Ga3AlB4N8 (Cm), neutral N vacancy (VN) (site 5 of 6), 32-site supercell by rVV10 -> calculated largest energy gap near the Fermi level 1.506 eV, calculated gap between the highest occupied and lowest unoccupied levels 0.290 eV
Ba2Ir3O9 (I23), substitutional F on the O site (FO) (site 1 of 2), 1 in every 18 substituted by optPBE-vdW -> density of states within about 0.4 eV of the Fermi energy 0.548 states/eV per atom
(010) AgIn5 surface (Cmmm), slab thickness = 13.1 Å by GGA-PBEsol (remark: doubtful) -> density of states within about 0.2 eV of the Fermi energy 0.398 states/eV per atom
MgSO4 (I41/amd), (110) surface, 7.0 Å film by r2SCAN+rVV10 -> E_vac − E_CBM 2.4 eV